Computed values

Compound & Case & Theory & Remark & Result \\
\hline
gas-phase reaction Mo(cyclo[CH2CHCHCHCHCHCH])(CO)2 + C6H5OH → MoH(cyclo[CH2CHCHCHCHCHCH])(OC6H5)(CO)2 & second reactant: a molecular model of a phenolic hydroxyl; surface modeled: an oxidised carbon mask, or a resist & PBE0-D3(BJ)//ωB97X-D3(BJ) & not checked against measurements & activation enthalpy at 298 K (from separated reactants, singlet path) -4.1 kJ/mol \\
gas-phase reaction NH3 + SiH(NH2)3 → H2 + Si(NH2)4 & second reactant: a molecular model of a hydride on nitride; surface modeled: silicon nitride & PW6B95-D3(BJ)//ωB97X-D3(BJ) & not checked against measurements & activation enthalpy at 298 K (from separated reactants, singlet path) 132.3 kJ/mol \\
gas-phase reaction Al(EtCp) → AlH + cyclo[C(CHCH3)CHCHCHCH] & - & r²SCAN-D4//PBE0-D3(BJ) & the same calculation in ωB97M-V missed its lab check on main-group barriers; the saddle lies below the separated products & activation enthalpy at 298 K (one step) 187.6 kJ/mol \\
the gas-phase reaction VEt4 + H2O → VEt3(OH) + C2H6 & - & ωB97M(2)//PBE0-D3(BJ) & not checked against measurements; the barrier from the reactants' complex may be much higher & activation enthalpy at 298 K (one step, from separated reactants) 27.3 kJ/mol \\
the gas-phase addition MoO2F2 + H2O → MoO(OH)2F2 & - & r²SCAN-D4//ωB97X-D3(BJ) & not checked against measurements & activation enthalpy at 298 K (from separated reactants, singlet path) 37.8 kJ/mol \\
the gas-phase reaction V(NtBu)(OiPr)3 → V(NtBu)H(OiPr)2 + Me2CO & - & ωB97M(2)//PBE0-D3(BJ) & not checked against measurements; the saddle lies below the separated products & activation enthalpy at 298 K (one step) 172.9 kJ/mol \\
vapor-phase conversion of SiCl(CH$_3$)$_3$ and Al(CH$_3$)$_3$ into Si(CH$_3$)$_4$ and Al(CH$_3$)$_2$Cl by exchange of ligands & - & PBE0-D3(BJ)//ωB97X-D3(BJ) & not checked against measurements & activation enthalpy at 298 K (from separated reactants, singlet path) 84.2 kJ/mol \\
gas-phase abstraction Ru(cymene)(chd) + OH → Ru(cyclo[C(C(CH3)2)CHCHC(CH3)CHCH])(chd) + H2O & chd: 1,3-cyclohexadiene, cymene: p-cymene & PBE0-D3(BJ)//ωB97X-D3(BJ) & the same calculation in ωB97M-V missed its lab check on activation energies & activation enthalpy at 298 K (from separated reactants, doublet path) -56.9 kJ/mol \\
gas-phase reaction BMe2(NHiPr) → BMe2(NH2) + propene & - & PBE0-D3(BJ) & not checked against measurements & activation enthalpy at 298 K (one step) 341.1 kJ/mol; activation entropy at 298 K and 1 bar (one step) 13 J/(mol K) \\
the gas-phase oxidative addition Mo(CO)5 + H2O → MoH(OH)(CO)5 & - & CCSD(T)//ωB97X-D3(BJ) & the same calculation in ωB97M-V missed its lab check on activation energies; its basis overbinds saddles with such heavy atoms, so the barrier is probably too low & activation enthalpy at 298 K (from separated reactants, singlet path) 98.5 kJ/mol \\
the gas-phase reaction SnF4 + H2O → SnF3(OH) + HF & - & ωB97M-V//PBE0-D3(BJ) & not checked against measurements; the saddle lies below the separated products; the reactants first form a complex; the barrier from the reactants' complex may be much higher & activation enthalpy at 298 K (one step, from separated reactants) -5.1 kJ/mol; Gibbs energy of activation at 298 K and 1 bar (one step, from separated reactants) 35 kJ/mol; Gibbs energy of activation at 500 K and 1 bar (one step, from separated reactants) 63 kJ/mol; Gibbs energy of activation at 700 K and 1 bar (one step, from separated reactants) 91 kJ/mol \\
gas-phase reaction In(OMe)3 + H2S → In(OMe)2(SH) + MeOH & - & PBE0-D3(BJ) & not checked against measurements; the reactants first form a complex; the barrier from the reactants' complex may be much higher & activation enthalpy at 298 K (one step, from separated reactants) -54.5 kJ/mol; activation entropy at 298 K and 1 bar (one step, from separated reactants) -153 J/(mol K) \\